Calculated properties

Compound  Symmetry  Theory  Remark  Formation enthalpy [eV per atom]  measured
InGaAlAs3  P3m1  DFT (PBE)  -  -0.32  -
SnTiO4  F-43m  DFT (PBE)  -  -2.08  -
Zn3CoK4F12  Cmmm  PBE+U  -  -2.79  -
Cu7Ag2NiIr2  Pmm2  MACE-MPA-0 (machine-learned potential)  -  0.16  -
CuMgPBr  R3m  PBE+D3(BJ)  -  -0.59  -
Cr4Mg3O6F6  I-43m  PBE+U  -  -2.61  -
ordered Si2.5Ge0.5C2  P3m1  r2SCAN+rVV10  -  -0.05  -
MgCaAsCl  Pmm2  DFT (PBE)  -  -1.25  -
PtPb3Se3Te  P4/mmm  DFT (PBE)  doubtful: it includes the strain energy of another functional's geometry  -0.21  -
WMo3S6Te2  Imm2  rev-vdW-DF2  -  -0.79  -
GaInO3  R3  DFT (PBE)  doubtful: it includes the strain energy of another functional's geometry  -1.60  -
WHfO5  Pm  DFT (PBE)  -  -2.65  -
InNiIrMn  F-43m  PET-OMat-S (machine-learned potential)  -  -0.10  -
Na4SnO4  P-1  revPBE  doubtful: it includes the strain energy of another functional's geometry  -1.43  -
silicon dioxide  I4/mmm  r2SCAN meta-GGA  -  -3.04  SiO2 (alpha, P3121): formation enthalpy = -910.94 kJ/mol, or -3.1471 eV/atom (298 K)
WTaC2  C2/m  MACE-MPA-0 (machine-learned potential)  -  -0.23  -